Simulation summary

Formula	Case	Functional	Remark	Electric quadrupole coupling constant C_Q of the O-17 nucleus [MHz]
a-InGaZnO4 at a low density of 4.75 g/cm³	O atom (bonded to 1 In, 2 Ga and 1 Zn; 2.76 Å from the defect) at an O vacancy holding one H (charge -1; as H on metal; the missing O was bonded to 1 In, 1 Ga and 2 Zn; nearest metals Zn at 1.7 Å, Ga at 2.0 Å, Zn at 2.3 Å, In at 2.5 Å and Zn at 3.2 Å)	HSE06 on r2SCAN geometries	such values missed their lab check; a learned potential made the glass; it may ionize in a larger cell; metals trap two of the electrons, and in HSE06 such forms are almost never as stable as charge +1; the sign means little, as η is near 1	2.42